Computed values

When MoReSi [P-62m] is calculated with HSE06 hybrid DFT, the density of states within about 0.2 eV of the Fermi level is 0.389 states/eV per atom. We ran TPSS on Rh3Cu [P4/mmm] and found that its density of states within about 0.2 eV of the Fermi level is 1.037 states/eV per atom and its mean Fermi velocity is 3.805 10⁵ m/s. We ran N12 on La2PdCuAl4 [Amm2] and found that its density of states within about 0.2 eV of the Fermi level is 0.469 states/eV per atom. We ran DFT-LDA on TaF4 [I4/mmm] ((001) biaxial strain, ε = -1%) and found that its density of states within about 0.2 eV of the Fermi level is 0.531 states/eV per atom, its energy relative to the unstrained cell is 3.973 meV/atom and its mean in-plane stress, positive in tension is -4.409 GPa. When ScAgCd2 [Fm-3m] is calculated with HSE06 hybrid DFT, the density of states within about 0.2 eV of the Fermi level is 0.381 states/eV per atom, the mean Fermi velocity is 6.704 10⁵ m/s, the shear modulus (Hill average) is 25.97 GPa, the Young's modulus (Hill average) is 69.71 GPa, the elastic constant C11 is 82.35 GPa and the elastic constant C12 is 69.12 GPa. When ScTaB2 [Amm2] is calculated with r2SCAN+D3(BJ), the density of states within about 0.2 eV of the Fermi level is 0.374 states/eV per atom, the mean Fermi velocity is 4.900 10⁵ m/s, the Drude plasma energy (mean over directions) is 4.656 eV and the resistivity times mean free path, ρλ (mean over directions) is 12.31 10⁻¹⁶ Ω m². When WC-type TaC [P-6m2] (strained +3.38% in shear between [11-20] and [1-100]) is calculated with DFT-LDA, the density of states within about 0.2 eV of the Fermi level is 0.788 states/eV per atom, the mean Fermi velocity is 3.839 10⁵ m/s, the energy relative to the unstrained cell is 7.076 meV/atom and the shear stress is 5.943 GPa. When LaNiZnGe2 [I-4m2] (in the LaPdZnGe2 lattice) is calculated with HSE06 hybrid DFT, the density of states within about 0.2 eV of the Fermi level is 0.223 states/eV per atom. When Zr2Si2TeSe [P4mm] (+2% biaxial strain in the (110) plane) is calculated with DFT (PBEsol), the density of states within about 0.2 eV of the Fermi level is 0.115 states/eV per atom, the energy relative to the unstrained cell is 9.552 meV/atom and the mean in-plane stress, positive in tension is 3.648 GPa. We ran MS-PBEl on Ti3S2Se3Te [P3m1] and found that its density of states within about 0.2 eV of the Fermi level is 0.287 states/eV per atom. We ran optB86b-vdW on Sn2TaSe4Te2 [C2/m] and found that its density of states within about 0.2 eV of the Fermi level is 0.505 states/eV per atom. We ran DFT (PBEsol) on BaAuIn [P-6m2] (in the BaPdIn lattice) and found that its density of states within about 0.2 eV of the Fermi level is 0.632 states/eV per atom, its mean Fermi velocity is 5.513 10⁵ m/s, its Drude plasma energy (mean over directions) is 4.713 eV, its Drude plasma energy (in the basal plane) is 4.872 eV, its Drude plasma energy (along c) is 4.380 eV and its resistivity times mean free path, ρλ (mean over directions) is 15.11 10⁻¹⁶ Ω m². When V3Mo2 [R-3m] (at 6 GPa) is calculated with DFT (PBEsol), the density of states within about 0.2 eV of the Fermi level is 0.822 states/eV per atom. When MgTaNi2 [P4/mmm] is calculated with LAK, the density of states within about 0.2 eV of the Fermi level is 0.512 states/eV per atom and the mean Fermi velocity is 4.305 10⁵ m/s. We ran OFR2 on Ta2AuZn [P4/mmm] and found that its density of states within about 0.2 eV of the Fermi level is 0.553 states/eV per atom and its mean Fermi velocity is 5.533 10⁵ m/s. When V6C3N [R3] (in the Ta6C3N lattice) is calculated with optB88-vdW, the density of states within about 0.2 eV of the Fermi level is 0.885 states/eV per atom. We ran r2SCAN meta-GGA on SnGe3 [P-4m2] (biaxially strained by +1% in the (001) plane, cell otherwise fixed) and found that its density of states within about 0.2 eV of the Fermi level is 0.039 states/eV per atom, its energy relative to the unstrained cell is 1.919 meV/atom and its mean in-plane stress, positive in tension is 1.348 GPa. We ran revTPSS on VWAuPt [Pmmm] (on the lattice of VWRhPt) and found that its density of states within about 0.2 eV of the Fermi level is 0.942 states/eV per atom and its mean Fermi velocity is 3.355 10⁵ m/s. We ran DFT (PBEsol) on AlGeSb [P-3m1] and found that its density of states within about 0.2 eV of the Fermi level is 0.078 states/eV per atom, its shear modulus (Hill average) is 28.36 GPa, its Young's modulus (Hill average) is 72.36 GPa, its elastic constant C11 is 92.33 GPa, its elastic constant C12 is 32.20 GPa and its elastic constant C13 is 32.29 GPa. When In4SSeTe4 [Pm] (in the Sb4SSeTe4 lattice) is calculated with rVV10, the density of states within about 0.2 eV of the Fermi level is 0.203 states/eV per atom. We ran r2SCAN meta-GGA on Hf2Ta2CN2 [Imm2] and found that its density of states within about 0.2 eV of the Fermi level is 0.330 states/eV per atom. We ran HSE06 hybrid DFT on W5Mo4 [I4/mmm] ((100) biaxial strain, ε = -2%) and found that its density of states within about 0.2 eV of the Fermi level is 0.375 states/eV per atom, its energy relative to the unstrained cell is 25.97 meV/atom and its mean in-plane stress, positive in tension is -13.48 GPa. We ran DFT (PBEsol) on NbTa3 [P42/mmc] and found that its density of states within about 0.2 eV of the Fermi level is 1.072 states/eV per atom, its shear modulus (Hill average) is 53.92 GPa, its Young's modulus (Hill average) is 148.3 GPa, its elastic constant C11 is 297.5 GPa, its elastic constant C12 is 137.2 GPa and its elastic constant C13 is 161.6 GPa. We ran MS-B86bl on Nb2CuC MAX phase and found that its density of states within about 0.2 eV of the Fermi level is 0.687 states/eV per atom.